Computed values

With DFT-r2SCAN, we obtain for the (10-10) surface plane of hexagonal BaRh6B4 [P6/mmm] a surface energy of 1.48 J/m².
With DFT-r2SCAN, we obtain for monoclinic Mn3Au5 [C2/m] a density of 14.21 g/cm³, an energy above competing phases of 53 meV/atom, a cohesive energy of 3.61 eV/atom and a states at Fermi level of 0.34 per eV per atom.